gaseous IrF3Cl, name: chlorotrifluoroiridium; binary-encounter-Bethe (BEB) theory on Hartree-Fock orbitals with an ωB97M-V threshold (remark: not checked against measurements; Hartree-Fock's electronic state may differ from DFT's); total ionization cross section at an incident electron energy of 200 eV 8.30 Å²; total ionization cross section at an incident electron energy of 500 eV 5.36 Å²; total ionization cross section at an incident electron energy of 1000 eV 3.38 Å²
SnCl(NH₂)₂⁺ + NH₂ + 2e⁻ channel in electron ionization of gas-phase SnCl(NH₂)₃; CCSD(T)//ωB97X-D3(BJ) (remark: not checked against measurements); 0 K thermochemical threshold energy 10.44 eV